{"formula": "gas-phase DEA reaction CCl₂I + e⁻ → CCl₂⁻ + I", "xc": "PBE0-D3(BJ)//ωB97X-D3(BJ)", "remark": "not checked against measurements", "thermochemical threshold energy at 0 K [eV]": 0.19}
{"formula": "amorphous In-Ga-O with In:Ga = 3:1", "case": "In atom (bonded to 6 O; 4.00 Å from the defect) at an O vacancy holding one H (charge -1; as H on metal; the missing O was bonded to 2 In and 1 Ga; nearest metals In at 2.0 Å, In at 2.0 Å, In at 3.4 Å, In at 3.4 Å and In at 3.5 Å)", "xc": "DFT-r2SCAN", "remark": "not checked against measurements; a learned potential made the glass; metals trap two of the electrons, and in HSE06 such forms are almost never as stable as charge +1; without the cell's charged background, about 0.2 eV higher per unit of positive charge; with the core hole its sign may differ", "initial-state In 1s binding-energy shift (relative to its element's mean in the defect-free film) [eV]": 0.06, "initial-state In 1s binding-energy shift (relative to the same atom without the defect) [eV]": 0.01}
{"formula": "am-HfO₂ with a surface OH concentration of 6.7 per nm²", "case": "O atom (bonded to C, and to Hf of the surface) of intact adsorbed CF3COOH, coverage 0.84 per nm²", "xc": "r²SCAN ΔSCF on r²SCAN+rVV10 geometries", "remark": "not checked against measurements; one small patch, and a learned potential made the glass; at best metastable, as a reacted form is lower; a bond of the surface opens", "core-level O 1s binding-energy shift (relative to O bonded to C in gaseous CF3COOH) [eV]": -3.54, "initial-state part of the O 1s shift (relative to O bonded to C in gaseous CF3COOH) [eV]": -1.72, "final-state (screening) part of the O 1s shift (relative to O bonded to C in gaseous CF3COOH) [eV]": -1.82}
{"formula": "bare Cu(111)", "case": "reaction HfCp2Cl2 → Hf(C5H5)2Cl* + Cl* (HfCp2Cl2 = dichlorobis(cyclopentadienyl)hafnium) at a full inhibitor layer of acetic acid (bound by AcOH → C2H3O2* + ½ H2; 6.7 per nm²), less one molecule per cell,, 1.48 nm² cell", "xc": "r²SCAN+rVV10", "remark": "the inhibitors move aside, over an unknown barrier", "reacting Hf-Cl distance at the transition state [Å]": 3.64, "reacting Cl-Cu distance at the transition state [Å]": 2.42}
{"formula": "isolated P⁰–Mn⁰ atom pair", "case": "lowest electronic state found, spin-unrestricted", "xc": "scalar-relativistic r²SCAN", "net number of unpaired spins (0.5 Å apart)": 2, "net number of unpaired spins (0.6 Å apart)": 2, "net number of unpaired spins (0.7 Å apart)": 2, "net number of unpaired spins (0.8 Å apart)": 2, "net number of unpaired spins (0.9 Å apart)": 0.00, "net number of unpaired spins (1 Å apart)": 0.00}
{"formula": "Si-O bond breaking by H2O, with assistance from H₃PO₄, in the water-solvated Si(OSiH₃)(OH)₂-OSiH₃ cluster model of SiO₂", "case": "3 further explicit waters, etchant at 1 mol/L, associative path", "xc": "LC-ωPBE-D3(BJ)/SMD//B3LYP-D4", "remark": "this method missed its lab check; the change with temperature is unreliable", "log10 of the Eyring rate per bond in s⁻¹ (80 °C, 1 mol/L of etchant)": -1.4, "log10 of the Eyring rate per bond in s⁻¹ (160 °C, 1 mol/L of etchant)": -1.1}
{"formula": "the reaction Ru(dmbd)(CO)3* + O* → Ru(CO)3* + CH3C(CH2)C(CH2)(CH3)O* on Ru(0001) precovered with 5.0 O per nm²", "case": "1.59 nm² cell, dmbd: 2,3-dimethylbutadiene", "xc": "harmonic transition-state theory on rev-vdW-DF2", "remark": "this method missed its lab check on clean surfaces' barriers; only an estimate, as no saddle converged; may be too fast, as any rise to the separated fragments isn't counted", "log10 of the forward rate constant in s⁻¹ (200 °C, per site at unit coverages)": -21.6, "log10 of the forward rate constant in s⁻¹ (300 °C, per site at unit coverages)": -15.0, "log10 of the forward rate constant in s⁻¹ (400 °C, per site at unit coverages)": -10.4}
{"formula": "Si₄₀C₄₄H₆₀ model of a-SiC:H at 42 at% H", "case": "reaction Si-Si + H2 → Si-H + H-Si of one molecule with one Si-Si bond, at one 2.41 Å bond picked as typical, with the attacked Si bonded to 3 C and 1 Si, and the leaving Si to 3 C and 1 Si at angles of 100°, 104° and 118° to the bond", "xc": "r²SCAN on r²SCAN+rVV10 geometries", "remark": "barely checked against measurements; the glass is a bond-switching model; other bonds change too; probably about 0.2 eV too low, to judge by coupled cluster on molecules; the highest of 4 saddles; the search may have missed a lower form", "transition-state energy (relative to the free gas and the empty glass) [eV]": 4.08}
{"formula": "amorphous phase of In-Ga-Zn-O with 5:1:3 cation stoichiometry", "case": "O atom (bonded to 2 In and 1 Zn; 3.05 Å from the defect) at interstitial H (charge -1; as a hydroxyl; nearest metals Zn at 2.6 Å, In at 2.8 Å, In at 2.9 Å, In at 3.1 Å and In at 3.1 Å)", "xc": "LAK on r²SCAN geometries", "remark": "such values missed their lab check; a learned potential made the glass; metals trap two of the electrons, and in HSE06 such forms are almost never as stable as charge +1; includes a lasting rearrangement of the glass", "quadrupole coupling C_Q of ¹⁷O [MHz]": 4.38}
{"formula": "polar orthorhombic (Pca21) ZrO₂ with Ba on 6.25% of the cation sites and W on 6.25% of the cation sites", "case": "stress-free, one quasi-random Zr28Ba2W2O64 cell, single domain, axis 1 the long one and 3 along the polarization as counted from fluorite", "xc": "DFT-PBEsol", "remark": "not checked against measurements", "elastic constant C44 [GPa]": 64, "elastic constant C55 [GPa]": 54, "elastic constant C66 [GPa]": 84}
{"formula": "aqueous cleavage of the Si-O bond of Si(CH(CH3)2)(OH)2-OSiH3 (a cluster model of a low-k film or a silane's monolayer) by water (helped by H3PO4)", "case": "3 further explicit waters, etchant at 1 mol/L, associative path", "xc": "ωB97M-V/C-PCM//B3LYP-D4", "remark": "this method missed its lab check; in ωB97M-V/SMD it lies below a neighboring minimum, so is no barrier from that side", "Gibbs energy of the second transition state relative to the separated reactants (Si-O breaks and H transfer, 25 °C) [kJ/mol]": 90.7}
{"formula": "LiNbO₃", "sg": "R3c", "case": "LiNbO3-type structure, in hydrostatic tension", "xc": "DFT-PBEsol", "remark": "not checked against measurements; in r2SCAN an instability sets in before the peak", "ideal hydrostatic tensile strength (first peak of the true stress) [GPa]": 8.68, "engineering mean linear strain at the peak stress [%]": 5}
{"formula": "CuAu-ordered GaAlAs₂", "sg": "P-4m2", "case": "Ar at an interstitial site (Arᵢ), an ordered alloy, with the pure elements as reservoirs", "xc": "rev-vdW-DF2 with HSE06 band edges", "remark": "a lower state may be missing; not checked against measurements", "formation energy with Fermi level in mid gap [eV]": 4.30, "most stable charge with Fermi level in mid gap [e]": 0.00}
{"formula": "neutral aqueous hydrolysis of Si(GeH₃)F₂–GeH₃ (a cluster mimicking SiGe) at the Si–Ge bond", "case": "3 further explicit waters, in pure water, associative path", "xc": "PBE0-D3(BJ)/SMD//B3LYP-D4", "remark": "this method missed its lab check; ωB97M-V's barriers for Ge and SiGe are far above those from measured etch rates", "Gibbs energy barrier at 25 °C (largest rise from the reactants or any minimum reached first) [kJ/mol]": 61.9, "log10 of the Eyring rate per bond in s⁻¹ (25 °C, in pure water)": 1.9}
{"formula": "a-Si₃N₄ with 4.3 NH₂/nm² and 4.3 NH/nm²", "case": "surface Si atom (bonded to 4 N, and to O of the adsorbate; 1.7 Å below the adsorbate-free surface's top heavy atom) beside intact adsorbed Hf(OMe)4, coverage 0.86 per nm²", "xc": "r²SCAN ΔSCF on r²SCAN+rVV10 geometries", "remark": "its lab check passed, but had no case like this; one small patch, and a learned potential made the glass; the surface is metastable, as it has a lower form", "core-level Si 2p3/2 binding energy (from the vacuum level of the adsorbate-free surface, calibrated to one measured line) [eV]": 105.64, "core-level Si 2p3/2 binding-energy shift (relative to the substrate's own line) [eV]": 0.40, "initial-state part of the Si 2p3/2 shift (relative to the substrate's own line) [eV]": 0.44, "final-state (screening) part of the Si 2p3/2 shift (relative to the substrate's own line) [eV]": -0.04}
{"formula": "V_O–N complex near the a-SiO₂/a-InGaZnO₄ interface", "case": "0.3 Å into the amorphous SiO2 from interface 1", "xc": "DFT-HSE06", "remark": "one site in one model; the passivant doesn't stay bonded at the defect; its depth differs with its charge; this method missed its lab check", "isotropic N-14 hyperfine coupling of the atom with the most spin (charge state +4) [MHz]": 16.2}
{"formula": "quartz (SiO₂)", "sg": "P3₂21", "case": "H at an interstitial site complexed with Hf incorporated on the Si sublattice (Hᵢ–Hf_Si), charge 0, spin 1/2, about C1 symmetry, nucleus: O with 1 Si at 1.60 Å and 1 Hf at 1.92 Å, 2.3 Å from the atom with the most spin", "xc": "DFT-HSE06", "remark": "this charge is never the stable one", "net p spin on the atom (in its PAW sphere) [electrons]": 0.031}
{"formula": "amorphous TiO2 with 4.1 OH per nm²", "case": "reaction MoCl5 → MoCl4* + Cl* at a full inhibitor layer of acetylacetone (enol) (bound by Hacac + OH* → C5H7O2* + H2O; 2.0 per nm²), 1.46 nm² cell", "xc": "optB88-vdW//r²SCAN+rVV10", "remark": "not checked against measurements; in the adsorbed product the ligand only bridges to the surface; one patch of a glass that a learned potential made", "reaction energy (from the separated reactants to the adsorbed products) [eV]": -1.57}
{"formula": "one Bi atom on free-standing graphene with a six-atom hole (one ring) whose 6 rim atoms each carry one H", "xc": "RPBE on r²SCAN+rVV10 geometries", "remark": "the same calculation in r2SCAN+rVV10 missed its lab check", "binding energy (at its deepest site, against the free atom, positive if bound) [eV]": -0.11, "energy relative to the free atom (at the transition state for passing through) [eV]": 2.06, "energy relative to an adatom on the pristine sheet (at its deepest site) [eV]": -0.01, "energy relative to an adatom on the pristine sheet (at the transition state for passing through) [eV]": 1.94}
{"formula": "the gas-phase dissociation (SiMe2O)3⁺ → C5H15O3Si3 (SMILES C[Si]1O[Si](C)(C)O[Si](C)(C)O1) + CH3⁺", "case": "parent molecule: hexamethylcyclotrisiloxane", "xc": "ωB97M-V//ωB97X-D3(BJ)", "remark": "not checked against measurements", "dissociation energy at 0 K [eV]": 4.75}
{"formula": "Sc at the Σ5 (210)[001] symmetric tilt grain boundary in fcc Ir", "case": "substituting for Ir, 3.03 solute atoms per nm²", "xc": "DFT-r2SCAN", "shortest Sc-Ir distance [Å]": 2.86, "Bader charge of the Sc solute [e]": 1.69, "expansion normal to the boundary, relative to the clean one [Å]": 0.12}
{"formula": "extra calcium atom in fluorosilicate glass (SiOF) with F content of 7%", "case": "charge +2, mean over cells' lowest sites", "xc": "DFT-r2SCAN", "remark": "this method missed its lab check; the glass is a bond-switching model", "distance from Ca to its nearest atom [Å]": 2.30}
{"formula": "bare Si0.5Ge0.5(100), with buckled dimers (p(2×2))", "case": "Cl atom (bonded to Si of the surface) of reacted MoO2Cl2 (split into ClMoO2 (on Ge and Si) and Cl (on Si)), coverage 0.82 per nm²", "xc": "r²SCAN ΔSCF on r²SCAN+rVV10 geometries", "remark": "its lab check passed, but had no case like this; one random arrangement of the alloy; other products may be lower", "core-level Cl 2p3/2 binding energy (from the vacuum level of the adsorbate-free surface, calibrated to one measured line) [eV]": 203.58}
{"formula": "the first transition state in the aqueous cleavage of the Si-O bond of Si(OSiH3)2(CH3)-OSiH3 (a cluster model of a low-k organosilicate) by F⁻ with NH4⁺", "case": "3 further explicit waters, etchant at 1 mol/L, its parts already together, associative path; at this point: Si-F forms", "xc": "ωB97M-V/SMD//B3LYP-D4", "Si-O Wiberg bond order (bond to the leaving group)": 0.71, "intrinsic atomic orbital charge on the central Si [e]": 1.79, "intrinsic atomic orbital charge on the leaving O [e]": -1.00, "Si-F Wiberg bond order (forming bond)": 0.22}
{"formula": "gas-phase reaction [Sb(OtBu)3]2 → 2 Sb(OtBu)3", "xc": "ωB97M-V//PBE0-D3(BJ)", "remark": "not checked against measurements; the dimer is a loose pair", "dissociation enthalpy at 298 K [kJ/mol]": 43.4, "Gibbs energy of reaction at 298 K and 1 bar [kJ/mol]": -20, "Gibbs energy of reaction at 500 K and 1 bar [kJ/mol]": -67, "Gibbs energy of reaction at 700 K and 1 bar [kJ/mol]": -114}
{"formula": "B1-phase GaN with Lu occupying 25% of cation sites", "case": "stress-free, one quasi-random Ga36Lu12N48 cell", "xc": "r²SCAN+rVV10", "mean Bader charge of Ga [e]": 1.68, "mean Bader charge of Lu [e]": 1.99, "mean Bader charge of N [e]": -1.76}
{"formula": "gas-phase reaction Ge(NHMe)4 → Ge(NHMe)3 + NHMe", "xc": "ωB97M-V//PBE0-D3(BJ)", "remark": "not checked against measurements", "bond dissociation enthalpy at 298 K [kJ/mol]": 333.4, "Gibbs energy of reaction at 298 K and 1 bar [kJ/mol]": 277, "Gibbs energy of reaction at 500 K and 1 bar [kJ/mol]": 237, "Gibbs energy of reaction at 700 K and 1 bar [kJ/mol]": 198}
{"formula": "polar dissociation of an isolated AlH(SH) molecule to AlH⁺ and SH⁻ by electron impact", "xc": "ωB97M-V//ωB97X-D3(BJ)", "remark": "not checked against measurements", "thermochemical threshold energy at 0 K [eV]": 8.42}
{"formula": "amorphous InGaZnO₄ generated with a cooling rate of 270 K/ps", "case": "Zn atom (bonded to 3 O; to 4 O without the defect; 1.65 Å from the defect) at an O vacancy (charge 0; the missing O was bonded to 2 In and 2 Zn; nearest metals Zn at 1.7 Å, In at 1.9 Å, In at 2.1 Å, Zn at 2.6 Å and Zn at 3.2 Å)", "xc": "DFT-r2SCAN", "remark": "such values missed their lab check; a learned potential made the glass", "quadrupole coupling C_Q of ⁶⁷Zn [MHz]": 5.7, "field-gradient asymmetry η": 0.83}
{"formula": "amorphous phase of In-Ga-Zn-O with 3:1:2 cation stoichiometry", "case": "Zn atom (bonded to 5 O; 3.12 Å from the defect) at interstitial H (charge -1; as H on metal; nearest metals Zn at 1.6 Å, In at 2.1 Å, Zn at 2.6 Å, Zn at 2.7 Å and Zn at 3.1 Å)", "xc": "HSE06 on r²SCAN geometries", "remark": "such values missed their lab check; a learned potential made the glass; usually not the lowest form at this charge", "quadrupole coupling C_Q of ⁶⁷Zn [MHz]": -20.6}
{"formula": "gas-phase dissociative ionization e⁻ + VMe → V⁺ + CH3 + 2 e⁻", "xc": "ωB97M-V//ωB97X-D3(BJ)", "remark": "not checked against measurements", "thermochemical threshold energy at 0 K [eV]": 8.84}
{"formula": "shorted parallel-plate capacitor made of (0001)-oriented WZ Al₀.₆₇Sc₀.₃₃N and (001)-oriented, cobalt-terminated CoAl electrodes", "case": "8 cation planes thick, ordered alloy with zigzag chains of the rarer cation, CsCl-type CoAl strained to fit the film, abrupt single-domain model", "xc": "PBEsol on r²SCAN+rVV10 geometries", "remark": "the same calculation in HSE06 missed its lab check; sensitive to spin", "electron barrier (interface that the polarization points away from) [eV]": 1.34, "electron barrier (interface that the polarization points toward) [eV]": 0.30, "hole barrier (interface that the polarization points away from) [eV]": 1.17, "hole barrier (interface that the polarization points toward) [eV]": 2.21}